Simulation summary

At the rev-vdW-DF2 level, a cluster of 5 Zn atoms on a single layer of 1T-SnS₂ (lowest form found, unreacted with the surface) (remark: the same calculation in r2SCAN+rVV10 missed its lab check; rests on an intact structure that is metastable against reacting with the surface; the flat form isn't level) shows an E_form per atom (vs. bulk metal) of 0.53 eV, an E_b/n relative to isolated gas-phase atoms (positive = bound) of 0.57 eV and a dissociation energy into adsorbed 3-atom and 2-atom clusters of -0.22 eV.
At the rev-vdW-DF2 level, the Co_3 cluster on OH/H-terminated Si(100)-(2×1) (one OH and one H per dimer, all OH on the same side of the dimer row) (lowest form found, including any reaction with the surface) (remark: the same calculation in r2SCAN+rVV10 missed its lab check; may include a change of the surface itself; an atom lies within the surface; the lowest form lies wholly beneath the top layer; it reacts with the surface, and a lower structure may well be missing) shows an E_form per atom (vs. bulk metal) of 1.10 eV and an E_b/n relative to isolated gas-phase atoms (positive = bound) of 4.07 eV.